Calculated properties

With DFT (PBEsol), we obtain for BaNi2Cu3 [P6/mmm] an elastic constant C33 of 195.4 GPa, an elastic constant C44 of 59.04 GPa, a Drude plasma energy (mean over directions) of 4.040 eV, a Drude plasma energy (in the basal plane) of 3.974 eV, a Drude plasma energy (along c) of 4.170 eV and a resistivity times mean free path, ρλ (mean over directions) of 15.16 10⁻¹⁶ Ω m².